DFT results

* ordered In₀.₂₅Ga₀.₇₅N (#156), Cd(Ga) defect (site 3 of 6), site fraction 1/18: PET-OMAD-S (machine-learned potential) substitution energy 2.98 eV
* RuNi₇ (#225): DFT-PBEsol mean density of states in a window of roughly ±0.4 eV centred on E_F 1.613 states/eV per atom, spin polarisation near the Fermi level -35.37 %, highest spin magnetic moment among all atomic sites 0.791 Bohr magnetons
* Bi₅SbS₃Te₆, V(S)⁰ defect (site 1 of 3) in a sheet, 30-atom supercell: HSE03 (remark: doubtful: the cells may differ in a second way, such as a distortion that only some of them made, so their differences needn't come from the stated change) IP 5.12 eV
* MgMnBi₂S₄Br₂ (110) surface (#12), 11.1 Å thick: DFT-HSE06 (remark: not the ground state) highest spin magnetic moment among all atomic sites 4.571 Bohr magnetons
* BaSrPd₂Ga₂ (#164), Baᵢ⁰ defect, 24-atom supercell: DFT-r2SCAN largest displacement magnitude among host-lattice atoms 3.136 Å
* Ni₃Ga₂Al (#123): DFT-HSE06 mean density of states in a window of roughly ±0.2 eV centred on E_F 0.299 states/eV per atom
* mcbirneyite (Cu₃V₂O₈), P(O) defect (site 2 of 4), site fraction 1/16: DFT-r2SCAN (remark: doubtful) substitution energy 3.40 eV
* Mo3CoNi2Si3 (Imm2), (010) surface, 4.0 Å film: MS-B86bl (remark: doubtful: it includes the strain energy of another functional's geometry) surface energy γ 2.01 J/m²
* ordered NbAs₀.₅P₀.₅ (#1), Ti(Nb) defect (site 1 of 4), site fraction 1/12: SevenNet-l3i5 (machine-learned potential) substitution energy -0.37 eV
* Mn₂FeGaC (#10), Ge(C) defect, site fraction 1/6: DFT-r2SCAN mean density of states in a window of roughly ±0.4 eV centred on E_F 0.500 states/eV per atom, spin polarisation near the Fermi level -30.37 %, net spin magnetization integrated over the cell 50.32 Bohr magnetons, highest spin magnetic moment among all atomic sites 3.504 Bohr magnetons
* LuGe₂TaO₈ (#82), V(Ge)⁰ defect (site 1 of 2), 24-site supercell, all Δμ = 0 relative to the elemental phases: DFT-HSE06 defect formation energy 10.35 eV
* Ta₄Mo₃ (#12): DFT-r2SCAN smallest interatomic separation 2.729 Å